monoclinic AuCuSe4 (space group No. 11), P replacing Se (P_Se), 2e site at (0.57, 0.25, 0.63), most favorable growth conditions for the defect by r2SCAN with HSE06 band edges → formation energy with Fermi level in mid gap 1.09 eV